Computed values

| Crystal | Symmetry | System | Functional | Lattice constant a [Å] | Lattice constant b [Å] | Lattice constant c [Å] | Density [g/cm³] | Mean distance to the nearest neighbour [Å] | Shortest distance from Ge to its first shell of neighbours [Å] |
|---|---|---|---|---|---|---|---|---|---|
| ZrGe3O8 | C222 | +1% biaxial strain parallel to (001) | GGA-PBE | 5.451 | 9.804 | 5.359 | 5.069 | 1.935 | 1.900 |